According to r2SCAN with semicore states, an O atom (bonded to 1 In, 2 Ga and 1 Zn at 1.89 to 2.34 Å) in amorphous InGaZnO4 of low density (4.75 g/cm³) (defect-free, quenched sample 8) (remark: such values missed their lab check; a learned potential made the glass) has a nuclear quadrupole coupling constant C_Q of ¹⁷O of 4.03 MHz.